Ni3AuSn6 in R-3m, (11-20) surface, 4.3 Å film by DFT-PBEsol => E_surf 0.90 J/m2
KAuTe2 in P4/mbm, #127, (100)-oriented surface, 12.1 Å film by revTPSS (remark: doubtful: it includes the strain energy of another functional's geometry) => E_surf 0.12 J/m2